Calculations on Lu2Hf2O7 [C2/m] with DFT (r2SCAN) yield a direction-averaged hole mass m<sub>h</sub> (harmonic mean) of 1.720 mₑ and a median optical transition energy of 9.698 eV.
Calculations on 2H-ZnSe (-2.25% uniaxial strain along [1-100]) with DFT (PBEsol) yield a direction-averaged hole mass m<sub>h</sub> (harmonic mean) of 0.264 mₑ, an E<sub>strain</sub> of 2.750 meV atom⁻¹ and a tension-positive uniaxial stress of -1.736 GPa. Measurements on unstrained ZnSe (zincblende, F-43m) find a hole mass of 0.6 m_e.